Calculated properties

1. c-BN, cobalt atom occupying a boron lattice site, charge -1, spin 3/2, about Td symmetry, nucleus: N with 4 B at 1.54 to 1.57 Å, 3.98 Å from the atom with the most spin, mean of 12 alike: PBEsol on HSE06 geometries isotropic part of the nitrogen-14 hyperfine tensor 1.59 MHz, ¹⁴N dipolar HFCC A_dip (A∥ = A_iso + 2A_dip) 0.26 MHz, ¹⁴N NQCC -0.43 MHz, Voronoi spin population of the atom 0.010 electrons
2. monoclinic ZrO2, molybdenum atom occupying a zirconium lattice site, charge -1, spin 3/2, about C1 symmetry, nucleus: O with 2 Zr at 2.04 to 2.08 Å and 1 Mo at 2.06 Å, 2.06 Å from the atom with the most spin: HSE06 isotropic part of the ¹⁷O hyperfine tensor 0.33 MHz, ¹⁷O dipolar hyperfine coupling T (A∥ = a_iso + 2T) 1.79 MHz, Voronoi spin population of the atom 0.069 electrons, N_p↑ − N_p↓ in the atom's PAW sphere 0.017 electrons
3. O dangling bond (backed by one Si) with added F near the interface of SiO2 on the polar faces of 4H-SiC, a-SiO2, 3.3 Å from interface 1 with the Si-terminated (0001) face of 4H-SiC: HSE06 (remark: one site in one model; the passivant doesn't stay bonded at the defect; the defect moves or rebonds away from this site; its depth differs with its charge) total spin magnetisation in charge state +1 1 μB, closest-neighbor bond length of the F atom, to Si, charge state +1 1.591 Å, q_IAO(F), charge state +1 -0.52 e, largest Hirshfeld atomic magnetic moment, on O, in charge state +1 0.87 μB
4. bixbyite In2O3 (Ia-3, no. 206), hafnium atom occupying an indium lattice site neighboring a magnesium atom occupying an indium lattice site, charge +1, spin 1/2, on the In site with 6 O at a mean 2.18 Å and the In site with 6 O at a mean 2.19 Å, about C1 symmetry, nucleus: In with 6 O at 2.12 to 2.29 Å, 2.29 Å from the atom with the most spin: r²SCAN on HSE06 geometries ¹¹⁵In nuclear quadrupole coupling constant 166 MHz, Voronoi spin population of the atom -0.005 electrons
5. WF6 adsorbate on NH2/NH-terminated β-Si3N4(10-10) (4.5 NH2 nm⁻², 4.5 NH nm⁻²), adsorbed without dissociation, 0.76/nm²: HSE06-D3//r²SCAN+rVV10 (remark: not checked against measurements; a bond of the surface opens) binding energy to the surface (negative if bound) -1.24 eV
6. amorphous oxide with a metal composition of In:Ga:Zn = 5:1:6, O atom (bonded to 3 In and 1 Zn; 3.58 Å from the defect) at interstitial H (charge +1; as a hydroxyl; nearest metals In at 2.4 Å, Zn at 2.5 Å, In at 2.6 Å, In at 2.7 Å and In at 3.0 Å): LAK on r²SCAN geometries (remark: such values missed their lab check; a learned potential made the glass) ¹⁷O QCC (C_Q) 2.38 MHz
7. amorphous oxide with a metal composition of In:Ga:Zn = 4:1:1, In atom (bonded to 6 O; 3.89 Å from the defect) at an O vacancy holding one H (charge -1; as H on metal; the missing O was bonded to 4 In; nearest metals In at 1.6 Å, In at 2.0 Å, In at 2.3 Å, In at 2.7 Å and In at 3.8 Å): r²SCAN (remark: such values missed their lab check, which had only other elements; a learned potential made the glass; it may ionize in a larger cell; metals trap two of the electrons, and in HSE06 such forms are almost never as stable as charge +1) ¹¹⁵In C_Q -202 MHz, electric field gradient asymmetry parameter 0.60
8. wurtzite GaN, phosphorus atom occupying a nitrogen lattice site neighboring a lithium interstitial defect, in the q = +1 charge state: r²SCAN (remark: such values missed their lab check) N 1s ΔBE (initial state, defective minus perfect crystal, 2-atom average at 2.4 Å from the defect center) 0.61 eV, N 1s ΔBE (initial state, defective minus perfect crystal, 2-atom average at 2.7 Å from the defect center) 0.53 eV, initial-state N 1s core-level binding energy shift relative to the pristine crystal for an atom 3.2 Å from the defect center 0.63 eV, initial-state N 1s core-level binding energy shift relative to the pristine crystal for an atom 3.9 Å from the defect center 0.28 eV
9. diffusion of the pair of substitutional S and a vacancy on Ni sites along the Σ9 (221)[1-10] symmetric tilt grain boundary in CsCl-type NiAl: GGA-PBEsol (remark: not checked against measurements; a path might leave an antisite behind; a lower path may exist) migration energy along [1-10] 2.12 eV, migration energy along [11-4] 2.66 eV, migration barrier along the easiest direction, referenced to bulk -0.58 eV, migration barrier in the easiest direction minus the bulk's, plus the segregation energy -1.99 eV
10. the reaction TiI4(g) + 2 SiCl4(g) + 6 H2(g) → TiSi2(s) + 8 HCl(g) + 4 HI(g): r²SCAN+rVV10//rev-vdW-DF2 (remark: this method missed its lab check, putting depositions too far uphill) electronic contribution to the reaction energy 9.38 eV, Gibbs reaction energy at 200 °C, all gases at 1 bar each 6.98 eV, Gibbs reaction energy at 300 °C, all gases at 1 bar each 6.51 eV, Gibbs reaction energy at 400 °C, all gases at 1 bar each 6.03 eV
11. Ti3SiC2 (P6_3/mmc, no. 194), vanadium diffusion via vacancies, Si-site substitutional–vacancy pair, vacancy also on the Si site: r²SCAN (remark: not checked against measurements) E_b(solute–vacancy), with E_b > 0 for attraction -0.03 eV
12. HCHO adsorbate on Mo(110) precovered with acetylacetonate (acac) at an areal density of 2.3 nm⁻², 1.75 nm² cell, acac: acetylacetonate: rev-vdW-DF2 (remark: the layer has a lower arrangement that the search missed) Bader charge on the adsorbate (net) -1.00 e, change in surface work function after adsorption -0.11 eV, highest harmonic wavenumber of the adsorbate 2969 cm^-1
13. amorphous oxide with a metal composition of In:Ga:Zn = 3:1:1, In atom (bonded to 6 O; 2.32 Å from the defect) at an O vacancy holding one H (charge +1; as H on metal; the missing O was bonded to 3 In; nearest metals In at 2.0 Å, In at 2.1 Å, In at 2.3 Å, Zn at 2.8 Å and Ga at 3.3 Å): r²SCAN (remark: such values missed their lab check, which had only other elements; a learned potential made the glass; includes a lasting rearrangement of the glass) ¹¹⁵In C_Q -206 MHz, electric field gradient asymmetry parameter 0.58
14. argutite (GeO2), sulfur atom occupying an oxygen lattice site, charge state q = 0: HSE06 (partly with r²SCAN force constants) + T-matrix (remark: not checked against measurements) minimum resonant phonon-scattering frequency, sharp or broad, from the phase shifts δ(ω) 3.2 THz
15. unsupported 6-cation-layer Hf0.5Zr0.5O2 (001) slab cleaved from the monoclinic P21/c phase, Hf and Zr in alternate planes, 2×1 cell, bare, doped with 1 Y for Hf and 1 interstitial H per 53 Å² cell, dopants in the middle layers: PBEsol on r²SCAN+rVV10 geometries (remark: not checked against measurements) dissolution energy of bixbyite Y2O3 and H2O in the host, releasing monoclinic HfO2 0.017 eV per Y
16. amorphous In-Zn-O with In:Zn = 2:1, In atom (bonded to 5 O; to 6 O without the defect; 3.92 Å from the defect) at an O vacancy holding one H (charge +1; as H on metal; the missing O was bonded to 3 In and 1 Zn; nearest metals In at 1.9 Å, In at 2.3 Å, In at 2.3 Å, Zn at 2.7 Å and In at 3.3 Å): r²SCAN (remark: not checked against measurements; a learned potential made the glass; without the cell's charged background, about 0.2 eV higher per unit of positive charge; with the core hole its sign may differ) initial-state contribution to the In 1s binding energy shift from the average over In atoms in the defect-free film 0.08 eV, initial-state indium 1s core-electron binding energy minus that of the same atom without the defect 0.01 eV
17. H3PO4-aided aqueous reaction of water with the SiBN model cluster Si(NH2)3-NHBH2 that breaks the Si–N bond, microsolvated by 3 extra waters, 1 mol/L etchant, associative route: PBE0-D3(BJ)/SMD//B3LYP-D4 (remark: this method missed its lab check) Gibbs energy of the fourth transition state relative to the separated reactants, Si-O forms and H transfer, 25 °C -19.0 kJ/mol, ΔG of adduct intermediate IM4 with respect to the separate reactants at 25 °C -90.0 kJ/mol, G_rel (TS5, H transfer, 25 °C, zero at separated reactants) -23.7 kJ/mol, free energy of intermediate 5 (adduct) at 25 °C with respect to the separated reactants -24.5 kJ/mol, ΔG(TS6, Si–N cleavage) vs. separated reactants at 25 °C -9.9 kJ/mol, ΔG_PC relative to isolated reactants (T = 25 °C) -124.5 kJ/mol
18. Mo–O bond cleavage in MoO2(OH)-OMoO2OH (a cluster model of MoO3) by H3PO4 in aqueous solution, 1 further explicit water, etchant at 1 mol/L, an alternative to the lowest path found, a path on which the metal first binds the new group: r²SCAN-D4/SMD//B3LYP-D4 (remark: this method missed its lab check; the metal has fewer neighbors than in many solids, so may react far more easily than its film; the metal may hold too few waters; ωB97M-V's barriers on metals are below measured ones; forms with a further bridge, which can be much lower, were left out) Gibbs free energy barrier at 25 °C (largest rise from the reactants or any preceding minimum) 28.9 kJ/mol
19. gaseous W(CO)5(PMe3), name: pentacarbonyl(trimethylphosphine)tungsten: ωB97M-V without VV10//ωB97X-D3(BJ) dipole moment 5.42 D
20. second intermediate in the aqueous cleavage of the Ge-Ge bond of Ge(OH)3-GeH3 (a cluster model of germanium) by NH2O⁻, 3 further explicit waters, etchant at 1 mol/L, associative path; at this point: with the bond broken and a new group on the center: ωB97M-V/SMD//B3LYP-D4 central Ge atomic charge (IAO) 1.76 e, IAO partial charge of the leaving germanium atom -0.38 e
21. Zn2SnO4 (P4122) doped to 3.1×10²¹ cm⁻³ with Sb on the Sn sublattice (25% of sites), periodic dopants in the neutral charge state, lattice vectors of the r2SCAN-relaxed undoped host, spin-orbit effects omitted: TASK on r²SCAN geometries (remark: not checked against measurements) free electrons per dopant 1
22. 3R-MoS2 (R3m, no. 160), gadolinium atom occupying a molybdenum lattice site: G0W0 from r²SCAN + r²SCAN+rVV10 relaxation energies (remark: a charge may not be stable; an unsure finite-size correction; not converged with the cell's size; not checked against measurements; 4f levels left out) charge-state transition level (3−/2−) referenced to the VBM 1.29 eV
23. wurtzite AlN (P63mc), P on N's site, net spin 1 μB at charge +3 and 0 μB at charge +2: r²SCAN (remark: the same atoms are lower as another defect; one charge would lose its carrier to a band; such values missed their lab check) Franck–Condon shift d_FC in charge state +3, from the geometry of charge state +2 0.65 eV, S_HR in charge state +3, from the geometry of charge state +2 11, effective phonon energy ħΩ in charge state +3, along the +3/+2 configuration coordinate 50 meV, Franck–Condon shift d_FC in charge state +2, from the geometry of charge state +3 0.80 eV, S_HR in charge state +2, from the geometry of charge state +3 13, effective phonon energy ħΩ in charge state +2, along the +3/+2 configuration coordinate 55 meV
24. vapour-phase ligand metathesis SiH2Cl2 + Si(CH3)3(N(CH3)2) → SiHCl2N(CH3)2 + SiH(CH3)3: ωB97M-V//ωB97X-D3(BJ) κ_Eck at 100 °C for the highest-lying TS 1, κ_Eck at 200 °C for the highest-lying TS 1, κ_Eck at 300 °C for the highest-lying TS 1, κ_Eck at 400 °C for the highest-lying TS 1